First-principles data

According to HSEsol, Y₈Si₅C (I4̄, tetragonal) has an electronic DOS in a window of about ±0.4 eV centered on the Fermi energy of 0.268 states/eV per atom.
According to r2SCAN-L, InSb-IV (Cmcm, orthorhombic) (uniaxial strain ∥ [001]: +2.4%, transverse dimensions constant) has an electronic DOS in a window of about ±0.4 eV centered on the Fermi energy of 0.414 states/eV per atom and a uniaxial stress (tension positive) of 0.733 GPa.
At the PBEsol level, Sc₃CoNi₂ intermetallic (P4/mmm, tetragonal) shows an electronic DOS in a window of about ±0.4 eV centered on the Fermi energy of 0.663 states/eV per atom, a spin polarization ratio near the Fermi energy of 1.83 % and a maximum site-projected spin moment of 0.390 μ_B.
At the HISS level, HfMoGa intermetallic (P4/nmm, tetragonal) shows an electronic DOS in a window of about ±0.4 eV centered on the Fermi energy of 0.299 states/eV per atom.
According to HSE03, the niobium rhodium tin antimonide Nb₄Rh₄Sn₃Sb (P4̄3m, cubic) has an electronic DOS in a window of about ±0.4 eV centered on the Fermi energy of 0.768 states/eV per atom.
At the LDA level, the magnesium molybdenum sulfide MgMoS₄ (P2/c, monoclinic) shows an electronic DOS in a window of about ±0.4 eV centered on the Fermi energy of 0.281 states/eV per atom.
At the LAK level, the lanthanum scandium aluminum nitride LaSc₂Al₃N₆ (P3m1, trigonal) shows an electronic DOS in a window of about ±0.4 eV centered on the Fermi energy of 0.138 states/eV per atom.
According to WC, Hf2ZrGa3Al6 (Fmmm) (at 6 GPa) has an electronic DOS in a window of about ±0.4 eV centered on the Fermi energy of 0.306 states/eV per atom.
According to HSE06, Ti₃RuCoCu intermetallic (P4mm, tetragonal) has an electronic DOS in a window of about ±0.4 eV centered on the Fermi energy of 0.578 states/eV per atom.
At the BEEF-vdW level, NiAuIn₂ intermetallic (P3̄m1, trigonal) shows an electronic DOS in a window of about ±0.4 eV centered on the Fermi energy of 0.485 states/eV per atom.
At the HISS level, GePb2 (P3m1) shows an electronic DOS in a window of about ±0.4 eV centered on the Fermi energy of 0.196 states/eV per atom.
According to r2SCAN, W2ZnO4 (Fd-3m) has an electronic DOS in a window of about ±0.4 eV centered on the Fermi energy of 0.383 states/eV per atom.